DFT results

| Formula | System | Theory | Remark | Distance of the departing oxygen atom from the attacked titanium atom [Å] | Ti–F distance (attacked atom to the molecule's F) [Å] | F(molecule)–H(transferred) distance [Å] | Separation between the departing oxygen and the hydrogen being transferred [Å] |
|---|---|---|---|---|---|---|---|
| non-crystalline SrTiO3 | reaction Ti-O + HF → Ti-F + H-O of one molecule with one Ti-O bond, at one 1.8 Å bond picked as typical, with the attacked Ti bonded to 4 O, and the leaving O to 1 Ti and 3 Sr at angles of 109°, 114° and 124° to the bond, in the product | r2SCAN+rVV10 | a learned potential made the glass; other bonds change too; the molecule falls apart with no barrier; the attacked bond doesn't fully break | 2.00 | 1.99 | 3.37 | 0.98 |